Computed values

The point defect V_Si⁰ (4-fold site) in barium magnesium gold silicide Ba2MgAu4Si3 [#115] (40 atoms per supercell, pure elements as reference) was studied in PET-MAD-S 1.6 (machine-learned potential), where its E_form equals 1.09 eV.
Within DFT-PBEsol, the point defect Ag_Ca⁰ in calcium lanthanum silver fluoride Ca2LaAgF8 [#139] (24 atoms per supercell, pure elements as reference) is found to have an E_form of 8.78 eV.
The point defect Te_i⁰ in calcium indium tin telluride CaIn2SnTe4 [#10] (32 atoms per supercell, pure elements as reference) was studied in DFT-PBEsol, where its E_form equals 1.47 eV.
The point defect Sr_Sb⁰ (3-fold site) in strontium palladium antimonide Sr3Pd4Sb4 [#47] (33 atoms per supercell, pure elements as reference) was studied in DFT-PBEsol, where its E_form equals 1.65 eV.